Simulation summary

crystal  case  functional  remark  result
α-cristobalite SiO2(101) slab with 4.9 single Si–OH groups per square nanometer of surface  reaction O-AlMe(OiPr)* + NH3 → O-AlMe(NH2)* + iPrOH (co-reactant's ligand exchange; following O-H* + AlMe2(OiPr) → O-AlMe(OiPr)* + CH4; the grafted Al is bonded to one O and one OH of the surface), computational cell spanning 1.63 nm^2  RPBE//r²SCAN+rVV10  not checked against measurements  reaction energy from separated reactants to separated products at the most favorable site found 0.46 eV; reaction energy ΔEr before product desorption, referenced to the separated reactants 0.13 eV
reaction Rh(C2H4)2(Cp)* → Rh(C2H4)(Cp)* + C2H4* on Rh(100)  -  optB88-vdW//rev-vdW-DF2  this method puts whole depositions too far uphill; an adsorbate's ring lies on the surface, and has nearly left its metal; a bond is so stretched that an adsorbate may be little more than its pieces; a pose with a barely broken bond is lower  reaction energy at infinite separation of the adsorbed species -0.99 eV